First-principles data

r²SCAN ΔSCF on r²SCAN+rVV10 geometries run on bare W(110), Hf atom (in C10H10Hf; bonded to 8 C, and to 4 W of the surface) of reacted HfCp2Me2 (split into C10H10Hf (on W) and 2 × CH3 (on W)), coverage 0.88 per nm² (remark: its lab check passed, but had no case like this; its calibration, in a metal, may not carry over; other products may be lower; less sure for a transition metal in a compound) finished: Hf 4f7/2 binding energy (referenced to the Fermi level, calibrated to one measured line) = 14.80 eV